Simulation summary

At the r²SCAN level, B2 Cs1 O6 Ta1 (space group R-3m) shows a shear elastic modulus of 41 GPa and a Young's modulus E of 102 GPa.

According to r2SCAN+U, Nb3 O8 V3 (space group Cm) has a shear elastic modulus of 88 GPa and a Young's modulus E of 223 GPa.

According to r2SCAN+rVV10, Pd5SnTe2 (space group I4/mmm) has a shear elastic modulus of 37 GPa and a Young's modulus E of 91 GPa.

According to r²SCAN, Bi6WO12 (space group R-3) has a shear elastic modulus of 28 GPa and a Young's modulus E of 74 GPa.

According to r²SCAN, F1 O1 Sc1 (space group P2_1/m) has a shear elastic modulus of 65 GPa and a Young's modulus E of 168 GPa.

According to r²SCAN, Pb1 Sr2 (space group Pnma) has a shear elastic modulus of 16 GPa and a Young's modulus E of 41 GPa.

According to r²SCAN, B6 Ge1 Mg2 Ni20 (space group Fm-3m) has a shear elastic modulus of 92 GPa and a Young's modulus E of 241 GPa.

According to r2SCAN+rVV10, Pb4 Se5 Sr1 (space group I4/m) has a shear elastic modulus of 29 GPa and a Young's modulus E of 73 GPa.

According to GGA-PBEsol, In1 N1 Nb3 (space group Pm-3m) has a shear elastic modulus of 34 GPa and a Young's modulus E of 96 GPa.

At the r2SCAN+U level, Cs4 K1 Ni1 O4 (space group Pbca) shows a shear elastic modulus of 11 GPa and a Young's modulus E of 28 GPa.

According to r2SCAN+rVV10, Ge1 Hg1 Te4 Zn1 (space group I-4) has a shear elastic modulus of 16 GPa and a Young's modulus E of 40 GPa.

According to GGA-PBEsol, Sc4 Si7 (space group P-6m2) has a shear elastic modulus of 60 GPa and a Young's modulus E of 151 GPa.

At the r2SCAN+rVV10 level, As1 Cu1 Ge1 Te1 (space group R3m) shows a shear elastic modulus of 21 GPa and a Young's modulus E of 57 GPa.

According to r²SCAN, C2 Si1 Th1 (space group I-42d) has a shear elastic modulus of 81 GPa and a Young's modulus E of 209 GPa.

At the r²SCAN level, LiSbO3 (space group Pnna) shows a shear elastic modulus of 71 GPa and a Young's modulus E of 176 GPa.

At the r²SCAN level, Fe4 Sc1 Zr1 (space group F-43m) shows a shear elastic modulus of 81 GPa and a Young's modulus E of 202 GPa.

At the r²SCAN level, Be1 N1 O2 P1 (space group Cc) shows a shear elastic modulus of 94 GPa and a Young's modulus E of 217 GPa.

At the r²SCAN level, PrNiSi (space group I41md) shows a shear elastic modulus of 40 GPa and a Young's modulus E of 105 GPa.

At the r²SCAN level, h-MgO (space group P6_3/mmc) shows a shear elastic modulus of 68 GPa and a Young's modulus E of 175 GPa. Experimentally, MgO (Fm-3m) has a shear modulus of 130 GPa and a Young's modulus of 332 GPa (298 K, Irtran 5).

According to r2SCAN+rVV10, Te1 Tm1 (space group Fm-3m) has a shear elastic modulus of 25 GPa and a Young's modulus E of 68 GPa.

According to r²SCAN, As2 Cd3 O8 (space group P2_1/c) has a shear elastic modulus of 28 GPa and a Young's modulus E of 74 GPa.

According to r2SCAN+rVV10, Ba3 O1 (space group P6_3/mcm) has a shear elastic modulus of 8 GPa and a Young's modulus E of 20 GPa.

According to r²SCAN, ordered Ga1.5Al0.5O3 (space group R-3) has a shear elastic modulus of 91 GPa and a Young's modulus E of 239 GPa.

At the r²SCAN level, Ca1 Fe1 Mg1 O6 Pr1 (space group P2_1) shows a shear elastic modulus of 84 GPa and a Young's modulus E of 215 GPa.

According to r²SCAN, Al6 As10 Ga3 Li1 Sn1 (space group R3m) has a shear elastic modulus of 35 GPa and a Young's modulus E of 88 GPa.

According to r2SCAN+rVV10, S3 Sc1 Sn1 (space group R-3) has a shear elastic modulus of 26 GPa and a Young's modulus E of 67 GPa.

According to GGA-PBEsol, Mo1 N2 Sc1 (space group P6_3/mmc) has a shear elastic modulus of 120 GPa and a Young's modulus E of 316 GPa.

According to r²SCAN, Mg4HgCd3Zn4As8 (space group C2/c) has a shear elastic modulus of 25 GPa and a Young's modulus E of 64 GPa.

According to r²SCAN, Na1 S2 Se1 Y2 (space group P6_3/mmc) has a shear elastic modulus of 35 GPa and a Young's modulus E of 87 GPa.

According to r²SCAN, Ca1 Se2 Th1 (space group R-3m) has a shear elastic modulus of 36 GPa and a Young's modulus E of 93 GPa.

According to r²SCAN, Co1 Ti4 V3 (space group Im-3m) has a shear elastic modulus of 49 GPa and a Young's modulus E of 128 GPa.

According to r2SCAN+rVV10, Ag1 Cs1 In2 Te4 (space group P3_121) has a shear elastic modulus of 13 GPa and a Young's modulus E of 32 GPa.